When the etch step (*Si)SiH2F + HF(g) → *SiH + SiH2F2(g) (HF breaking the last Si-Si back bond) on H-terminated Si(111) with one H per top-layer Si atom (in-plane supercell area: 1.15 nm2) is calculated with ωB97M-V//r2SCAN+rVV10 (remark: r2SCAN+rVV10 missed its lab check on barriers), the intrinsic barrier from the adsorbed state is 1.56 eV, the ΔE<sub>TS</sub> (relative to the separated reactants) is 1.27 eV and the reverse barrier from the adsorbed products is 2.71 eV.

We ran ωB97M(2) with measured sublimation enthalpies on the reaction Rh(EtCp)(chd)(g) + 13 NH3(g) → Rh(s) + 13 HCN(g) + 43/2 H2(g) (chd: 1,3-cyclohexadiene) (remark: the same calculation in ωB97M-V missed its lab check) and found that its ΔH_298K for the reaction is 23.01 eV.